| compound | case | method | remark | result |
|---|---|---|---|---|
| tBuNH2 adsorbed on α-quartz SiO2(0001) with 9.7 geminal silanols per nm² | undissociated, 0.70 molecules/nm² | rev-vdW-DF2//r2SCAN+rVV10 | the same calculation in r2SCAN+rVV10 missed its lab check | adsorption energy, negative when adsorption is favourable -0.81 eV |
| CO-precovered Mo(110) (7.1 CO per nm²) with adsorbed H<sub>2</sub> | surface cell area 1.12 nm² | r2SCAN+rVV10//rev-vdW-DF2 | the same calculation in rev-vdW-DF2 missed its lab check on clean surfaces | surface binding energy of the adsorbate, E<sub>b</sub> (negative if bound) -0.33 eV |
| Nb(NMe2)5 adsorbed on hydroxylated α-Al2O3(0001), with 15.3 bridging OH per nm² | coverage 0.73 per nm², intact | rev-vdW-DF2//r2SCAN+rVV10 | not checked against measurements | adsorption energy, negative when adsorption is favourable -0.75 eV |
| RuCp2 adsorbed on Ru(10-15) precovered with 1.8 (Cp) per nm² | surface cell area 1.69 nm² | rev-vdW-DF2 | this method missed its lab check on clean surfaces | surface binding energy of the adsorbate, E<sub>b</sub> (negative if bound) -2.10 eV |
| AlEt3 adsorbed on Si(111), with one CH3 on each top Si atom | undissociated, 0.87 molecules/nm² | HSE06-D3//r2SCAN+rVV10 | not checked against measurements; counts from the monomer, though the vapour can be largely dimers | adsorption energy, negative when adsorption is favourable -0.62 eV |
| BuOH adsorbed on amorphous Si3N4 with 4.3 NH2 and 4.3 NH per nm² | coverage 0.86 per nm², intact | rev-vdW-DF2//r2SCAN+rVV10 | not checked against measurements; one small patch, and a learned potential made the glass; the surface is metastable, as it has a lower form | adsorption energy, negative when adsorption is favourable -0.93 eV |
| HCHO adsorbed on bare Co(0001) | coverage 1.19 per nm², intact | rev-vdW-DF2 | the same calculation in r2SCAN+rVV10 missed its lab check | adsorption energy, negative when adsorption is favourable -1.08 eV |
| cyclo[CH<sub>2</sub>CH<sub>2</sub>CH<sub>2</sub>CH<sub>2</sub>CH<sub>2</sub>CH<sub>2</sub>] ring on Si-terminated MoSi<sub>2</sub>(112) (tetragonal phase) | - | r2SCAN+rVV10//rev-vdW-DF2 | the same calculation in rev-vdW-DF2 missed its lab check | surface binding energy of the adsorbate, E<sub>b</sub> (negative if bound) -0.46 eV; E<sub>f</sub> (vs. CH<sub>4</sub>(g), H<sub>2</sub>(g)) 3.88 eV |
| Zn(iPr-amd)(C2H5) adsorbed on Cu(111) | iPr-amd: N,N'-diisopropylacetamidinate | r2SCAN+rVV10//rev-vdW-DF2 | the same calculation in rev-vdW-DF2 missed its lab check; some starts fell apart, so it may be short-lived | surface binding energy of the adsorbate, E<sub>b</sub> (negative if bound) -2.03 eV; formation energy (reference phases: Zn(s), CH<sub>4</sub>(g), NH<sub>3</sub>(g), H<sub>2</sub>(g)) 7.88 eV |
| adsorbed HCl on Rh(111) with preadsorbed Cl at 6.0 atoms/nm² | surface cell area 1.01 nm² | rev-vdW-DF2 | this method missed its lab check on clean surfaces | surface binding energy of the adsorbate, E<sub>b</sub> (negative if bound) -0.47 eV; adsorption energy difference from the bare surface (positive if weaker) -0.14 eV |
| CH<sub>3</sub> on the (111) surface of iridium | - | RPBE//rev-vdW-DF2 | the same calculation in rev-vdW-DF2 missed its lab check | surface binding energy of the adsorbate, E<sub>b</sub> (negative if bound) -1.69 eV; E<sub>f</sub> (vs. CH<sub>4</sub>(g), H<sub>2</sub>(g)) 0.68 eV |
| MoO2Br adsorbed on Si-terminated Mo3Si(110) | - | optB88-vdW//rev-vdW-DF2 | the same calculation in rev-vdW-DF2 missed its lab check | surface binding energy of the adsorbate, E<sub>b</sub> (negative if bound) -4.36 eV; formation energy (reference phases: Mo(s), HBr(g), H<sub>2</sub>O(g), H<sub>2</sub>(g)) -2.96 eV |
| (2,4-dimethylpentadienyl)(ethylcyclopentadienyl)ruthenium adsorbed on bare monoclinic WO3(001) | undissociated, 0.92 molecules/nm² | rev-vdW-DF2//r2SCAN+rVV10 | not checked against measurements; the gap nearly closes, so it's sensitive to the cell and method | adsorption energy, negative when adsorption is favourable -1.30 eV |
| CO* on Co/Si-terminated CoSi(100) | - | rev-vdW-DF2 | this method missed its lab check | surface binding energy of the adsorbate, E<sub>b</sub> (negative if bound) -2.08 eV; ΔE<sub>form</sub> with CH<sub>4</sub>, H<sub>2</sub>O and H<sub>2</sub> gases as the energy reference 0.67 eV |
| O2 adsorbed on Sc/Si-terminated ScSi(010) (axes c < a < b) | - | rev-vdW-DF2 | this method missed its lab check; the program warned about an electronic state | surface binding energy of the adsorbate, E<sub>b</sub> (negative if bound) -4.02 eV; E<sub>f</sub> (vs. H<sub>2</sub>O(g), H<sub>2</sub>(g)) 0.83 eV |
| adsorbed SiH<sub>4</sub> on a fluorinated wz-ZnO (10-10) surface carrying 11.9 F atoms per nm² | undissociated, 0.75 molecules/nm² | RPA+rSE@PBEsol//r2SCAN+rVV10 | not checked against measurements; probably bound too strongly, as single excitations are large; the surface is metastable, as it has a lower form | adsorption energy, negative when adsorption is favourable -0.31 eV |